* orthorhombic Cu₆InGe (Pmm2, No. 25), interstitial hydrogen atom: r²SCAN E_bind (single H interstitial) -0.61 eV, excess volume of the cell with one added H atom over the pristine cell 6.0 Å³, change in total magnetization of the cell upon insertion of one H atom 0.00 μ_B
* hexagonal Ti₅Si₃, interstitial hydrogen atom: PBEsol E_bind (single H interstitial) 0.74 eV, excess volume of the cell with one added H atom over the pristine cell -0.3 Å³, change in total magnetization of the cell upon insertion of one H atom 0.00 μ_B
* hexagonal Zr₄AlC₃ (P6₃/mmc, No. 194), interstitial hydrogen atom: r²SCAN E_bind (single H interstitial) 0.48 eV, excess volume of the cell with one added H atom over the pristine cell -1.2 Å³, change in total magnetization of the cell upon insertion of one H atom 0.00 μ_B
* tetragonal ScAg₄ (I4/m, No. 87), interstitial hydrogen atom: r²SCAN (remark: in a cell of 10 atoms) E_bind (single H interstitial) -0.13 eV, excess volume of the cell with one added H atom over the pristine cell 2.7 Å³
* TaMoC (C2/m), interstitial H: r²SCAN (remark: in a cell of 12 atoms) E_bind (single H interstitial) 0.00 eV, excess volume of the cell with one added H atom over the pristine cell 2.4 Å³
* tetragonal YPd₅Al₂ (I4/mmm, No. 139), interstitial hydrogen atom: r²SCAN E_bind (single H interstitial) -0.24 eV, excess volume of the cell with one added H atom over the pristine cell 4.3 Å³, change in total magnetization of the cell upon insertion of one H atom 0.00 μ_B
* cubic Ba₂NiUO₆ (Fm3̄m, No. 225), interstitial hydrogen atom: r2SCAN+U E_bind (single H interstitial) -0.11 eV, excess volume of the cell with one added H atom over the pristine cell 7.5 Å³, change in total magnetization of the cell upon insertion of one H atom 1 μ_B
* triclinic ordered TiGe₀.₁₂₅Si₀.₈₇₅ (P1̄, No. 2), interstitial hydrogen atom: r²SCAN E_bind (single H interstitial) -0.18 eV, excess volume of the cell with one added H atom over the pristine cell 0.9 Å³, change in total magnetization of the cell upon insertion of one H atom 0.00 μ_B
* orthorhombic La₃Ni₂Cu₃ (Cmcm, No. 63), interstitial hydrogen atom: r²SCAN E_bind (single H interstitial) 0.62 eV, excess volume of the cell with one added H atom over the pristine cell 0.6 Å³, change in total magnetization of the cell upon insertion of one H atom 0.00 μ_B
* orthorhombic Ti₄GeN₂ (Cmcm, No. 63), interstitial hydrogen atom: r²SCAN E_bind (single H interstitial) 0.37 eV, excess volume of the cell with one added H atom over the pristine cell 1.7 Å³, change in total magnetization of the cell upon insertion of one H atom 0.00 μ_B
* Y5InTe4 (I4/m), interstitial H: r2SCAN+rVV10 E_bind (single H interstitial) -0.12 eV, excess volume of the cell with one added H atom over the pristine cell 1.8 Å³, change in total magnetization of the cell upon insertion of one H atom 0.00 μ_B
* trigonal TaNbC (P3m1, No. 156), interstitial hydrogen atom: r²SCAN E_bind (single H interstitial) 0.47 eV, excess volume of the cell with one added H atom over the pristine cell 2.0 Å³, change in total magnetization of the cell upon insertion of one H atom 0.00 μ_B